r2SCAN+D3(BJ) gives ordered GaAl0.5In0.5Se3 [Cm, monoclinic] an energy of mixing from GaAlSe3 and GaInSe3 in the Cmc21 structure of 5.755 meV/atom.